With DFT-r2SCAN, we obtain for the lanthanum yttrium gold silicide LaYAu₂Si₂ in P-6m2 a ΔH_f of -0.93 eV atom⁻¹.
Calculations on the barium yttrium copper selenide BaYCuSe₃ in P2₁/m with HSEsol yield a ΔH_f of -1.83 eV atom⁻¹.
Calculations on the Ta-W-Os compound Ta₂W₃Os₄ in I4/mmm with DFT-r2SCAN yield a ΔH_f of 0.06 eV atom⁻¹.
With DFT-r2SCAN, we obtain for MnZn2As2 in P-4m2 a ΔH_f of -0.23 eV atom⁻¹.